First-principles data

compound; symmetry; method; calculated Eg [eV]; expt.
trigonal Y3AgIn2; P-3m1; r2SCAN; 0.0; -
monoclinic Sr3TiNb4O15; Pc; HSE06; 3.6; -
monoclinic ZrTi2Pd4Sb4; Pm; r2SCAN; 0.0; -
KPu4S8; C2/m; HSE06; 0.2; -
LiCu2AsSe4; I-42m; HSE06; 0.9; -
orthorhombic CoRh2Al8; Immm; r2SCAN; 0.0; -
orthorhombic YZn3Ga2; Immm; r2SCAN; 0.0; -
orthorhombic Sc8GaAl2; Immm; r2SCAN; 0.0; -
cubic Y3In2Ga3O12; Ia-3d; HSE06; 4.6; Y3In2Ga3O12 (Ia-3d): band gap 4.96 eV (powder, Cr3+-doped phosphor host)
triclinic Na6Ca3Mn(CO3)6F2; P1; r²SCAN+U; 4.7; -
rhombohedral K3Tl3GeBr8; R-3m; r²SCAN+rVV10; 3.3; -
triclinic CuCoP2O7; P1; GW (G0W0@r²SCAN); 2.3; -
Na3Mg2NpS6; C2/m; r2SCAN; 0.9; -
trigonal InHfTaO6; P-31c; HSE06; 4.6; -
tetragonal Ti5Ge4; P4_12_12; r2SCAN; 0.0; -
Sc5Sn3S; P63/mcm; r2SCAN; 0.0; -
tetragonal Sr2Pt3ZnSb4; P-4m2; HSE06; 0.0; -
rhombohedral RbNaCa2I6; R3; r²SCAN+rVV10; 4.6; -
tetragonal Li2AgSbS4; I-4; HSE06; 2.5; -
monoclinic RbAc2NpO6(O2); P2/m; HSE06; 2.2; -
Ti3VTe6; R-3; HSE06; 0.0; -
tetragonal La2Pd4InAs3; P-4m2; HSE06; 0.0; -
monoclinic diindium pentatelluride (In2Te5); C2/m; HSE06; 1.1; -
triclinic Sc10B2Br15; P-1; r2SCAN; 0.0; -
Pd4PtInGe; P4/mmm; r2SCAN; 0.0; -
orthorhombic Na5CuO2(CO3); Pmm2; HSE06; 3.2; -
orthorhombic LiNiSnO4; Imma; HSE06; 2.0; -
Mo2Te3S; P3m1; HSE06; 0.6; -
triclinic K2Mo4O13; -; HSE06; 4.6; -
monoclinic RbNaPuS3; P2_1/m; r²SCAN+rVV10; 0.6; -
orthorhombic Ba2Cu3O5; Cmmm; HSE06; 2.4; -
cubic Rb2NaCrH6; Fm-3m; HSE06; 4.5; -